- VWS4 in No. 187: PBE+D3(BJ) density of states N(E) averaged over approximately EF ± 0.2 eV 0.308 states/eV per atom, degree of spin polarisation around EF -37.01 %, maximum spin magnetic moment on a single atom 0.691 μB
- Mn2Ti in No. 194, -1.5% biaxial strain parallel to (0001): r2SCAN lattice parameter along the a axis 4.629 Å, length of lattice vector c 7.884 Å, density 7.163 g/cm^3, mean NN distance 2.429 Å, distance from titanium to the closest atom in its first coordination shell 2.718 Å, longest center-to-vertex distance in the Ti coordination polyhedron 2.944 Å; vs experiment: unstrained Mn2Ti (MgZn2 type (C14), P63/mmc): a = 4.81, c = 7.88 Å
- W3Ag2 in Fmmm, +2.4% biaxial strain in the (100) plane: PET-MAD-S 1.6 (machine-learned potential) strain-induced change in total energy 13.66 meV/atom, ⟨σ∥⟩ (tension positive) 5.405 GPa
- Hg2AsCl in P3m1: HSEsol theoretical VBM–CBM gap 0.0 eV
- LuYAl2O6 in No. 6: PBE me* 0.39 m_e
- BiSb5Te9, sheet, uniaxial strain of +0.5% parallel to the shortest primitive vector: PET-OMat-S (machine-learned potential) strain-induced change in total energy 0.159 meV/atom, uniaxial membrane stress (negative in compression) 0.256 N/m
- SnTaC2 in No. 115: MACE-MPA-0 (machine-learned potential) (remark: without LO-TO splitting) highest-frequency Γ mode without LO–TO splitting 500 cm-1
- NiCo2MoSi8 in No. 160: PBE density 5.014 g/cm^3, mean NN distance 2.312 Å, lattice parameter along the a axis 3.723 Å, length of lattice vector c 41.15 Å, average Mo-site bond length (8 nearest neighbors) 2.608 Å
- lead in No. 229: PBEsol density of states N(E) averaged over approximately EF ± 0.2 eV 0.582 states/eV per atom, mean carrier speed at the Fermi energy 13.29 10⁵ m/s
- Nb2TaLi3O9 in No. 8: PBEsol formation energy per atom -2.6 eV atom⁻¹
- Ge2BiGaTe5 in P3m1, -3% biaxial strain in the (0001) plane: rev-vdW-DF2 theoretical VBM–CBM gap 0.0 eV
- MoWS3Se in No. 156: LDA me* 0.63 m_e
- Cd2CaSrO4 in No. 123: SevenNet-0 (machine-learned potential) average volume per atom 15 A^3/atom
- BaZrIn6 in P4/mmm: revPBE formation energy per atom -0.2 eV atom⁻¹
- VNbSe4 in P-6m2, -0.8% biaxial strain in the (0001) plane: LDA density of states N(E) averaged over approximately EF ± 0.2 eV 0.781 states/eV per atom, degree of spin polarisation around EF -14.25 %, maximum spin magnetic moment on a single atom 0.684 μB
- alpha-MoSi2 in I4/mmm: PBEsol bulk elastic modulus 220 GPa; vs experiment: bulk modulus = 210 GPa